DFT results

1. adsorbed BBr₂ on Mo(111): rev-vdW-DF2 (remark: some starts fell apart, so it may be short-lived) shortest bond from adsorbate Br to surface Mo 2.66 Å, shortest bond from adsorbate B to surface Mo 2.17 Å, Br-B bond length within the adsorbate 2.11 Å